DFT results

r2SCAN+D3(BJ) predicts that BiSeCl (P2₁/m) has an E_form of -0.8 eV per atom.

PBEsol predicts that Mo₅Mn₄Nb (P4/mmm) has an E_form of 0.1 eV per atom.

PBEsol predicts that TaTiLaO₆ (P3̄1c) has an E_form of -3.3 eV per atom.

r2SCAN gives ordered Ba₁.₅Ca₀.₅WO₃F₄ (P1) an E_form of -3.4 eV per atom.